Calculated properties

r2SCAN linear response run on Fe6AlGe (P4/mmm), transition: Curie finished: mean-field TC from linear-response exchange parameters = 1776 K, Weiss constant θ from linear-response Jij = 1773 K, spin-wave bandwidth (linear response) = 641 meV